DFT results

At the HSE06 on r2SCAN geometries level, an O atom (bonded to 4 In and 1 Zn at 2.11 to 2.52 Å) in amorphous InGaZnO4 (cooled at 270 K/ps) (defect-free, quenched sample 8) (remark: such values missed their lab check; a learned potential made the glass) shows a quadrupole coupling C_Q of ¹⁷O of 4.23 MHz.